First-principles data

the reaction cyclo[CCH2CH2CHCHCH2CH2CH]* → cyclo[CCCH2CH2CHCHCH2CH2]* + H* on Ru(0001) by RPBE//rev-vdW-DF2 -> activation barrier from the adsorbed reactant 0.06 eV
decomposition of B2* to 2 B* on Al-terminated RuAl(100) by rev-vdW-DF2 (remark: this method missed its lab check; the saddle has no imaginary mode on a rigid slab; the top lies below the separated reactants or products) -> activation barrier from the adsorbed reactant 1.22 eV
elementary step PH2* → PH* + H* on the Si-terminated (011) surface of MnP-type RhSi (axes b < a < c) by rev-vdW-DF2 (remark: this method missed its lab check) -> activation barrier from the adsorbed reactant 0.46 eV
elementary step BHF2* + * → BHF* + F* on Mo(321) by rev-vdW-DF2 (remark: this method missed its lab check) -> activation barrier from the adsorbed reactant 0.14 eV, energy of the transition state relative to the gas-phase reactant -1.05 eV
reaction Ta((CH3)3CN)(N(CH3)2)3(NH)* → Ta((CH3)3CN)(HN(CH3)2)(N(CH3)2)2N* on N-terminated ε-TaN(10-11) by r2SCAN+rVV10//rev-vdW-DF2 (remark: the same calculation in rev-vdW-DF2 missed its lab check) -> activation barrier from the adsorbed reactant 1.25 eV
the reaction Rh(cyclo[CH2CH2CHCHCH2CHCHCH])(acac)* → Rh(acac)* + cyclo[CH2CH2CHCHCH2CHCHCH]* on Rh(111), acac: acetylacetonate by RPBE//rev-vdW-DF2 (remark: the path may rise further; only an estimate, as no saddle converged) -> activation barrier from the adsorbed reactant 1.42 eV
C–C bond scission (C2* → 2 C*) on the Al–Ir-terminated (110) surface of IrAl by rev-vdW-DF2 (remark: this method missed its lab check; the surface itself rearranges; only an estimate, as no saddle converged) -> activation barrier from the adsorbed reactant 2.28 eV
conversion of the ring species cyclo[CH(O)CHCH2CHCHCH]* to cyclo[CH(O)CHCHCHCHCH]* with release of H* onto Ir(111) by r2SCAN+rVV10//rev-vdW-DF2 (remark: the same calculation in rev-vdW-DF2 missed its lab check) -> activation barrier from the adsorbed reactant 0.66 eV